| formula | system | theory | remark | mean Br-Ga ICOHP (added Br bonded to 1 Ga) [eV] | mean Br-Ga bond order ICOBI (added Br bonded to 1 Ga) |
|---|---|---|---|---|---|
| initially bare GaN(10-10), after replacing 4.1 N per nm² by 3 Br each | 0.99 nm² cell | r2SCAN+rVV10 | a rebuilt layer, which a real surface needn't reach; from a provisional projection | -6.50 | 0.95 |